Computed values

formula & case & method & remark & bond length Pd-H [Å] & shortest bond length Pd-Pd [Å] & longest bond length Pd-Pd [Å] & bond length Pd-Si (to the adsorbate) [Å] \\
\hline
pristine palladium (111) substrate & surface Pd atom (bonded to H and 9 Pd, and to Si of the adsorbate; 0.1 Å above the adsorbate-free surface's top heavy atom) beside reacted SiHCl3 (split into Cl3Si (on Pd) and H (on Pd)), surface coverage 0.95 nm⁻² & r2SCAN+rVV10 & other products may be lower & 1.84 & 2.74 & 2.85 & 2.47 \\